Simulation summary

compound; theory; Si-I distance in the transition state (breaking bond) [Å]; magnitude of the transition state's imaginary frequency (rigid slab) [cm-1]; net Bader charge on the adsorbate in the transition state [e]; zero-point correction to the forward barrier [eV]
decomposition of SiICH3* into SiCH3* and I* over Si/Ti-terminated TiSi2(131) in the C54 phase (lattice constants ordered a < b < c); rev-vdW-DF2; 2.86; 41; -0.38; 0.00
elementary step SiI3N(CH3)2* → SiI2N(CH3)2* + I* on the Si-terminated ZrSi2(021) surface, axes c < a < b; rev-vdW-DF2; 2.69; 25; -0.25; -0.01